First-principles data

HSE06 on r²SCAN geometries run on amorphous InGaZnO4, O atom (bonded to 2 In and 1 Ga; 3.58 Å from the defect) at an O vacancy (charge +2; the missing O was bonded to 2 In and 1 Zn; nearest metals In at 1.9 Å, In at 2.3 Å, Zn at 2.4 Å, Ga at 3.4 Å and Ga at 3.5 Å) (remark: such values missed their lab check; a learned potential made the glass; includes a lasting rearrangement of the glass) finished: C_Q(¹⁷O) = 5.44 MHz